DFT results

With DFT (PBE), we obtain for MnUO4 [Imma, orthorhombic] a net magnetic moment μ of 0.8 μB/atom. Calculations on LuFe2HfO6 [P1, triclinic] with r2SCAN+U yield a maximum local magnetic moment of 3.98 μ_B, a saturation magnetisation μ_0M_s of 0.00 T and a min(E_non-FM) − EFM of -4 meV per magnetic atom. With DFT (r2SCAN), we obtain for Na10Ba2O7 [Cm, monoclinic] a formation energy from the elements of -1.6 eV/atom. With r2SCAN+U, we obtain for CsV2P5O16 [Pc] a formation energy from the elements of -2.5 eV/atom.